First-principles data

formula & symmetry & case & method & remark & substitutional energy [eV] \\
\hline
Al$_{16}$Pt$_{7}$Ti$_{6}$ & Fm-3m, no. 225 & substitutional Pd on the Pt site (Pd$_{\mathrm{Pt}}$) (site 1 of 2), 1/7 substitution & DFT-PBEsol & - & 0.66 \\
Mg2C3 & C2/m & Ag substituting for Mg, 1 in 24 & SCAN+rVV10 & doubtful: it includes the strain energy of another functional's geometry & 2.99 \\
Cd$_{4}$AsSe$_{2}$I & I-42m, no. 121 & substitutional Te on the Se site (Te$_{\mathrm{Se}}$), 1/8 substitution & PET-MAD-S 1.6 (machine-learned potential) & - & 0.35 \\
In2Ga4P3As3 & P1 & Cd substituting for In (next to 2 As and 2 P), 1 in 4 & DFT (LDA) & doubtful: it includes the strain energy of another functional's geometry & 0.68 \\
CaRh2GaSi & P4/nmm & Cu substituting for Ga, 1 in 6 & DFT-PBEsol & doubtful: it relaxed to a cell whose proportions differ from the given one's by over 8% & 1.10 \\
chalcopyrite AgGaS2 & I-42d & Se substituting for Ag, 1 in 8 & MACE-MPA-0 (machine-learned potential) & - & 1.64 \\
AlAg$_{7}$ & Pmmm, no. 47 & substitutional Pb on the Ag site (Pb$_{\mathrm{Ag}}$) (site 3 of 4), 1/28 substitution & PET-OMAD-S (machine-learned potential) & - & 0.62 \\
beta-tungsten disilicide & - & substitutional Sb on the Si site (Sb$_{\mathrm{Si}}$), 1/18 substitution & DFT-r2SCAN & - & 3.54 \\
ZrHf$_{4}$N$_{4}$ & I4/m, no. 87 & substitutional W on the Hf site (W$_{\mathrm{Hf}}$), 1/16 substitution & DFT-r2SCAN & - & 3.17 \\
rhombohedral perovskite potassium niobate & - & substitutional S on the O site (S$_{\mathrm{O}}$), 1/21 substitution & DFT-HSE06 & doubtful: it includes the strain energy of another functional's geometry & 3.73 \\
Pt$_{4}$S$_{2}$Se$_{3}$Te$_{3}$ & - & substitutional Bi on the Te site (Bi$_{\mathrm{Te}}$) (site 1 of 3) in a sheet, 1/6 substitution & HSE06+D3(BJ) & doubtful: it includes the strain energy of another functional's geometry & 0.20 \\
L21 SnCo$_{2}$Mn & - & substitutional Pt on the Sn site (Pt$_{\mathrm{Sn}}$), 1/8 substitution & MACE-MPA-0 (machine-learned potential) & - & 0.93 \\
Hf$_{2}$TiC$_{2}$N & P3m1, no. 156 & substitutional Se on the C site (Se$_{\mathrm{C}}$) (next to 3 Hf and 3 Ti), 1/8 substitution & DFT-r2SCAN & - & 1.78 \\
ZnAu$_{3}$ & P-6m2, no. 187 & substitutional Cd on the Zn site (Cd$_{\mathrm{Zn}}$), 1/9 substitution & DFT (LDA) & doubtful: it includes the strain energy of another functional's geometry & 0.32 \\
BaZn3Al4 & P4/mmm & Si substituting for Al, 1 in 16 & optB88-vdW & doubtful: it includes the strain energy of another functional's geometry & 0.49 \\
Al$_{4}$Ga$_{3}$PAs$_{6}$ & Cm, no. 8 & substitutional Cd on the Ga site (Cd$_{\mathrm{Ga}}$) (next to 2 As and 2 P), 1/6 substitution & MACE-MPA-0 (machine-learned potential) & - & 0.78 \\
Al$_{2}$GaSb$_{3}$ & P2, no. 3 & substitutional Zn on the Ga site (Zn$_{\mathrm{Ga}}$), 1/4 substitution & r2SCAN+rVV10+SOC & doubtful: it includes the strain energy of another functional's geometry & 0.53 \\
SnGe$_{5}$Si$_{2}$ & Amm2, no. 38 & substitutional C on the Si site (C$_{\mathrm{Si}}$), 1/8 substitution & PET-MAD-S 1.6 (machine-learned potential) & - & 2.23 \\
Au2Cu13 & P-1 & Ag substituting for Au, 1 in 4 & DFT-HSE06 & - & 0.46 \\
In$_{2}$CuNi$_{2}$ & P-3m1, no. 164 & substitutional Mn on the Cu site (Mn$_{\mathrm{Cu}}$), 1/6 substitution & DFT-PBEsol & - & 0.03 \\
Sn$_{3}$Pd$_{12}$Ca & P4/mmm, no. 123 & substitutional Ga on the Sn site (Ga$_{\mathrm{Sn}}$) (site 2 of 2), 1/6 substitution & PET-MAD-S 1.6 (machine-learned potential) & - & 0.14 \\
magnesium acetylide & P4$_{2}$/mnm, no. 136 & substitutional Ti on the Mg site (Ti$_{\mathrm{Mg}}$), 1/16 substitution & r2SCAN+rVV10 & - & 0.06 \\
ZnHg$_{2}$CdS$_{4}$ & I-42m, no. 121 & substitutional Ga on the Zn site (Ga$_{\mathrm{Zn}}$), 1/4 substitution & SG4 & - & 0.54 \\
NiCuP & F-43m, no. 216 & substitutional Co on the Ni site (Co$_{\mathrm{Ni}}$), 1/8 substitution & optB88-vdW & doubtful: it includes the strain energy of another functional's geometry & 0.08 \\